[r2SCAN] NpCoPt in Imma, orthorhombic: net moment = 0.97 μB/atom
[r2SCAN] Ba2Ti6O13 in C2/m, monoclinic, (20-1) surface plane: surface energy = 0.87 J/m2
[r2SCAN] MnCo2Ga3 in P4/mmm, tetragonal, (110) surface plane: work function = 4.69 eV
[HSE06] ordered Ba3La2Zr0.25Ti1.75Nb2O15 in P3m1, trigonal: computed band gap with spin-orbit coupling = 4.08 eV